Simulation summary

| Formula | Symmetry | Functional | Result | experiment |
|---|---|---|---|---|
| BeZrO3 | No. 167 | DFT-r2SCAN | mass per unit volume 4.62 g/cc; formation energy ΔE_cp relative to the most competing phases 145 meV per atom; crystal binding energy relative to isolated atoms 6.89 eV per atom | - |
| calcite-type MgCO3 | - | r²SCAN+rVV10 | mass per unit volume 3.05 g/cc; formation energy ΔE_cp relative to the most competing phases -178 meV per atom; crystal binding energy relative to isolated atoms 5.87 eV per atom | density 3.05 g/cm³ (magnesite, approximate, natural mineral), cohesive energy 5.648 eV per atom |
| Zr2CN | No. 12 | DFT-r2SCAN | mass per unit volume 6.88 g/cc; formation energy ΔE_cp relative to the most competing phases 9 meV per atom; crystal binding energy relative to isolated atoms 7.47 eV per atom; total DOS at the Fermi energy 0.23 per eV per atom | - |
| LaInTi2O6 | No. 225 | DFT-HSE06 | mass per unit volume 6.16 g/cc; formation energy ΔE_cp relative to the most competing phases 223 meV per atom | - |
| Ba2FeWO6 | No. 139 | r²SCAN+U | mass per unit volume 7.43 g/cc; formation energy ΔE_cp relative to the most competing phases -37 meV per atom | - |
| BaGe | No. 63 | DFT-r2SCAN | mass per unit volume 5.27 g/cc; crystal binding energy relative to isolated atoms 3.68 eV per atom; total DOS at the Fermi energy 0.226 per eV per atom | - |
| TiNb3N4 | No. 221 | DFT-r2SCAN | mass per unit volume 7.60 g/cc; formation energy ΔE_cp relative to the most competing phases 174 meV per atom; total DOS at the Fermi energy 0.46 per eV per atom | - |
| Be2SnGeP4 | No. 82 | DFT-r2SCAN | mass per unit volume 3.70 g/cc; formation energy ΔE_cp relative to the most competing phases 14 meV per atom; crystal binding energy relative to isolated atoms 3.84 eV per atom | - |
| K6MgAu8 | No. 71 | r²SCAN+rVV10 | mass per unit volume 7.58 g/cc; formation energy ΔE_cp relative to the most competing phases 25 meV per atom; crystal binding energy relative to isolated atoms 2.82 eV per atom; total DOS at the Fermi energy 0.24 per eV per atom | - |
| La4SbO4Cl | No. 65 | DFT-r2SCAN | mass per unit volume 5.90 g/cc; formation energy ΔE_cp relative to the most competing phases -24 meV per atom; crystal binding energy relative to isolated atoms 6.33 eV per atom | - |
| TiSiO4 | No. 88 | r²SCAN+U | mass per unit volume 4.36 g/cc | - |
| K2NiF4-type Ba2SnO4 | - | DFT-r2SCAN | mass per unit volume 6.60 g/cc; formation energy ΔE_cp relative to the most competing phases -30 meV per atom; crystal binding energy relative to isolated atoms 5.28 eV per atom | Ba2SnO4 (I4/mmm): density 6.4 g/cm³ (nanostructure, experimental, nanocrystalline powder, hydrostatic in toluene) |
| NbMo2Al | Fm-3m | DFT-r2SCAN | mass per unit volume 8.14 g/cc; formation energy ΔE_cp relative to the most competing phases 234 meV per atom; crystal binding energy relative to isolated atoms 5.37 eV per atom; total DOS at the Fermi energy 0.84 per eV per atom | - |
| La4PtSe3 | Cmmm | r²SCAN+rVV10 | mass per unit volume 7.24 g/cc; formation energy ΔE_cp relative to the most competing phases 22 meV per atom; crystal binding energy relative to isolated atoms 5.86 eV per atom; total DOS at the Fermi energy 0.59 per eV per atom | - |
| Ni5Ti3O12 | R-3 | r²SCAN+U | mass per unit volume 5.29 g/cc; formation energy ΔE_cp relative to the most competing phases 20 meV per atom | - |
| FePtP6 | No. 201 | DFT-r2SCAN | mass per unit volume 5.89 g/cc; formation energy ΔE_cp relative to the most competing phases -7 meV per atom; crystal binding energy relative to isolated atoms 4.36 eV per atom | - |
| FeGaRh2O6 | Pmmn | r²SCAN+U | mass per unit volume 6.66 g/cc | - |
| BaAc2ZnTe5 | I4/mcm | DFT-r2SCAN | mass per unit volume 6.72 g/cc; formation energy ΔE_cp relative to the most competing phases 40 meV per atom; crystal binding energy relative to isolated atoms 4.06 eV per atom | - |
| Ta10Ga5GeC2 | Amm2 | DFT-r2SCAN | mass per unit volume 13.80 g/cc; formation energy ΔE_cp relative to the most competing phases -2 meV per atom; crystal binding energy relative to isolated atoms 6.75 eV per atom; total DOS at the Fermi energy 0.30 per eV per atom | - |
| Rh3B2 | No. 167 | DFT-r2SCAN | mass per unit volume 9.62 g/cc; formation energy ΔE_cp relative to the most competing phases 42 meV per atom; crystal binding energy relative to isolated atoms 6.07 eV per atom; total DOS at the Fermi energy 0.39 per eV per atom | - |
| Cs2InAsTe | No. 12 | r²SCAN+rVV10 | mass per unit volume 4.56 g/cc; crystal binding energy relative to isolated atoms 2.80 eV per atom | - |
| PbBi | P63/mmc | DFT-r2SCAN | mass per unit volume 10.11 g/cc; crystal binding energy relative to isolated atoms 2.47 eV per atom; total DOS at the Fermi energy 0.595 per eV per atom | - |
| BaTiSi2O7 | No. 100 | DFT-r2SCAN | mass per unit volume 3.81 g/cc; formation energy ΔE_cp relative to the most competing phases 21 meV per atom; crystal binding energy relative to isolated atoms 6.48 eV per atom | - |
| MgBe3Te4 | Pmc21 | r²SCAN+rVV10 | mass per unit volume 4.67 g/cc; formation energy ΔE_cp relative to the most competing phases 44 meV per atom; crystal binding energy relative to isolated atoms 3.48 eV per atom | - |
| Zn2TaN3 | No. 44 | DFT-r2SCAN | mass per unit volume 7.81 g/cc; formation energy ΔE_cp relative to the most competing phases -103 meV per atom; crystal binding energy relative to isolated atoms 4.90 eV per atom | - |
| CaNb2O6 | C2/m | DFT-r2SCAN | mass per unit volume 4.31 g/cc; formation energy ΔE_cp relative to the most competing phases 16 meV per atom; crystal binding energy relative to isolated atoms 6.65 eV per atom | CaNb2O6 (orthorhombic, Pbcn): density 4.78 g/cm³ (single crystal, X-ray density, X-ray diffraction) |
| MnFeCo2 | No. 225 | DFT-r2SCAN | mass per unit volume 8.26 g/cc; formation energy ΔE_cp relative to the most competing phases 19 meV per atom; crystal binding energy relative to isolated atoms 4.54 eV per atom; total DOS at the Fermi energy 0.39 per eV per atom | - |
| HfTe2O6 | No. 12 | DFT-r2SCAN | mass per unit volume 6.31 g/cc; formation energy ΔE_cp relative to the most competing phases 109 meV per atom; crystal binding energy relative to isolated atoms 4.99 eV per atom | - |
| MgAlSiP3 | Cc | DFT-r2SCAN | mass per unit volume 2.29 g/cc; formation energy ΔE_cp relative to the most competing phases 22 meV per atom; crystal binding energy relative to isolated atoms 3.93 eV per atom | - |
| GeS2 | No. 55 | r²SCAN+rVV10 | mass per unit volume 3.16 g/cc; crystal binding energy relative to isolated atoms 3.76 eV per atom | GeS2 (phase not stated): density 3.01 g/cm³, cohesive energy 3.63 eV per atom (heats of formation) |
| Ba2CuTeO6 | No. 36 | r²SCAN+U | mass per unit volume 6.52 g/cc | - |
| IrPdIn2 | P4/mmm | DFT-r2SCAN | mass per unit volume 12.83 g/cc; formation energy ΔE_cp relative to the most competing phases 35 meV per atom; crystal binding energy relative to isolated atoms 4.37 eV per atom; total DOS at the Fermi energy 0.22 per eV per atom | - |